Relaxed structures from a DFT study of Ge on Mg's site in MgZnO2 (Pmc21)

They can include metastable forms and reference structures, such as a clean host or a free molecule. Learned potentials proposed many of the starting structures, and made any amorphous part.

A periodic cell (GeMg15O32Zn16, charge +1, net moment 1 μB), relaxed in DD-RSH-CAM:
64
Lattice="-6.5291 5.614 5.1527 -6.5291 5.614 -5.1527 -6.5291 -5.614 5.1527" pbc="T T T"
Mg -9.789 4.672 -2.573
Mg -6.526 4.676 -2.53
O -8.153 3.765 -2.008
O -4.9 3.765 -2.008
O -9.784 6.54 -1.976
Mg -9.766 0.922 -0.017
Mg -3.286 0.922 -0.017
Mg -6.526 0.963 0.004
Zn -8.158 3.75 -0.009
Zn -4.894 3.75 -0.009
Zn -11.443 3.812 -0.025
Mg -9.796 6.557 0.003
Zn -11.346 9.334 -0.026
O -11.581 1.763 0.525
O -8.179 1.867 0.581
O -4.873 1.867 0.581
O -13.055 4.709 0.614
O -9.807 4.68 0.597
O -6.526 4.705 0.618
O -11.426 7.489 0.585
O -13.055 10.486 0.567
Mg -9.792 -0.942 2.579
Mg -6.526 -0.935 2.559
Zn -8.156 1.867 2.572
Zn -4.897 1.867 2.572
Mg -6.526 4.616 2.565
Mg -13.055 4.678 2.587
Mg -9.794 4.663 2.564
Zn -14.676 7.484 2.584
Zn -11.435 7.484 2.584
Zn -14.682 1.868 2.663
Zn -11.428 1.868 2.663
O -14.688 3.749 3.147
O -11.422 3.75 3.147
O -8.153 -1.86 3.161
O -4.899 -1.859 3.162
O -13.055 0.919 3.192
O -9.797 0.926 3.177
O -6.526 0.922 3.18
O -8.159 3.763 3.166
O -4.893 3.763 3.166
O -16.322 6.529 3.182
O -13.055 6.537 3.189
O -9.788 6.529 3.182
Ge -6.526 -4.679 5.138
Zn -8.138 -1.802 5.127
Mg -6.526 0.967 5.147
Zn -8.235 3.72 5.127
Mg -13.055 0.944 5.157
Mg -9.786 0.943 5.155
Zn -14.671 3.752 5.15
Zn -11.439 3.752 5.15
O -8 -3.851 5.678
O -9.774 -0.934 5.749
O -14.682 1.852 5.745
O -11.429 1.852 5.745
O -8.155 1.875 5.738
O -16.312 4.699 5.764
O -13.055 4.707 5.751
O -9.799 4.699 5.764
Mg -9.787 -0.951 7.717
Zn -14.754 1.903 7.705
Zn -11.357 1.903 7.705
O -13.055 0.903 8.512
